Calculated properties

Task: estimate the MACE-MPA-0 (machine-learned potential) result for CaPbP (P-6m2).
Answer: formation energy -0.32 eV per atom

Q: What does PBE+D3(BJ) give for MgGeO3 ilmenite (remark: doubtful: it includes the strain energy of another functional's geometry)?
A: The formation energy is -2.23 eV per atom.
Experimentally, MgGeO3 (phase not stated) has a formation enthalpy of -1208.3 kJ/mol (298 K).

Task: estimate the GGA-PBE result for NbReSi (P-62m).
Answer: formation energy -0.51 eV per atom

Task: estimate the PW91 result for TiIrCo2Si4 (Pm).
Answer: formation energy -0.39 eV per atom

Task: estimate the r²SCAN result for Pt8GeSi7 (Pm) (remark: doubtful: it includes the strain energy of another functional's geometry).
Answer: formation energy -0.66 eV per atom

Task: estimate the GGA-PBE result for Co3S4 (Fd-3m).
Answer: formation energy -0.44 eV per atom
In the lab, it shows a formation enthalpy of -347.5 kJ/mol (linnaeite, 298 K).

Task: estimate the GGA-PBE result for Mn2NiSi (I-4m2) (remark: doubtful: it includes the strain energy of another functional's geometry).
Answer: formation energy -0.28 eV per atom

Q: What does MACE-MPA-0 (machine-learned potential) give for Ta4HfNbC2N4 (P3m1)?
A: The formation energy is -0.81 eV per atom.

Task: estimate the GGA-PBEsol result for Y2RuAlO6 (Fm-3m) (remark: doubtful: it includes the strain energy of another functional's geometry).
Answer: formation energy -2.58 eV per atom

Task: estimate the PBE+D3(BJ) result for GaBP2 (P3m1).
Answer: formation energy -0.12 eV per atom

Task: estimate the DFT-LDA result for Al2NP (R-3m).
Answer: formation energy -0.65 eV per atom

Task: estimate the GGA-PBE result for K5Cl3Br2 (Immm) (remark: doubtful: it includes the strain energy of another functional's geometry).
Answer: formation energy -1.93 eV per atom

Task: estimate the PET-MAD-S 1.6 (machine-learned potential) result for PbTaCSn (R3m) (remark: doubtful: it includes the strain energy of another functional's geometry).
Answer: formation energy 0.28 eV per atom

Q: What does GGA-PBEsol give for ordered Na0.5Li0.5Cl (Amm2)?
A: The formation energy is -1.79 eV per atom.

Task: estimate the GGA-PBE result for ordered MgS0.5Se0.5 (P3m1).
Answer: formation energy -1.34 eV per atom

Task: estimate the LAK result for rhombohedral LiNbO3 (R3c) (remark: doubtful: it includes the strain energy of another functional's geometry).
Answer: formation energy -2.92 eV per atom
Experiment gives it a formation enthalpy of -1365.2 kJ/mol (hexagonal, 298 K).

Task: estimate the PBE+D3(BJ) result for CdGa2Pb2 (Cmmm).
Answer: formation energy 0.18 eV per atom

Task: estimate the r²SCAN result for TiSiO4 (P21).
Answer: formation energy -3.13 eV per atom

Task: estimate the GGA-PBE result for Ta4WHfC6 (P3m1).
Answer: formation energy -0.58 eV per atom

Q: What does revPBE give for cubic Laves phase SrRh2?
A: The formation energy is -0.23 eV per atom.

Task: estimate the GGA-PBE result for ordered ZnSe0.5Te0.5 (P-4m2) (remark: doubtful: it includes the strain energy of another functional's geometry).
Answer: formation energy -0.62 eV per atom

Task: estimate the DFT-LDA result for wurtzite InP (P63mc).
Answer: formation energy -0.21 eV per atom
Experimentally, InP (F-43m) has a formation enthalpy of -22 kcal/mol, or -0.477 eV/atom.

Task: estimate the DFT-LDA result for GeSc2S2Te2 (R3m) (remark: doubtful: it includes the strain energy of another functional's geometry).
Answer: formation energy -0.57 eV per atom

Q: What does vdW-DF give for In3Ga3P2As4 (Pm)?
A: The formation energy is -0.30 eV per atom.

Task: estimate the PBE+U result for Li2Co3BiO8 (R-3m).
Answer: formation energy -1.59 eV per atom

Q: What does GGA-PBE give for InGa4AlN6 (Cm) (remark: doubtful: it includes the strain energy of another functional's geometry)?
A: The formation energy is -0.41 eV per atom.

Task: estimate the PET-MAD-S 1.6 (machine-learned potential) result for CdHgAsCl (P3m1) (remark: doubtful: it includes the strain energy of another functional's geometry).
Answer: formation energy -0.41 eV per atom

Task: estimate the GGA-PBEsol result for VSiC2 (P3m1).
Answer: formation energy 0.08 eV per atom

Q: What does PET-OMat-S (machine-learned potential) give for Fe2PtNi (I4/mmm)?
A: The formation energy is -0.16 eV per atom.

Q: What does PET-MAD-S 1.6 (machine-learned potential) give for Pb2SnTiS6 (Pm) (remark: doubtful: it includes the strain energy of another functional's geometry)?
A: The formation energy is -0.77 eV per atom.

Q: What does PET-OMat-S (machine-learned potential) give for Nb2TaN3 (P-6m2)?
A: The formation energy is -1.16 eV per atom.

Q: What does r²SCAN give for LiTaSe3 (R-3c)?
A: The formation energy is -0.88 eV per atom.